Compound	Case	Theory	Remark	Classical electron capture barrier at charge +3 from the configuration coordinate diagram [eV]
GaN (gallium nitride)	substitutional Si on the N site, spin state with total moment 0 μB for defect charge +3 and 1 μB for defect charge +2	r2SCAN	it has rearranged away from the named sites; one charge is never the lowest (negative U); the same atoms are lower as another defect; from an extrapolated curve; such barriers missed their lab check, and real ones can be far lower	0.38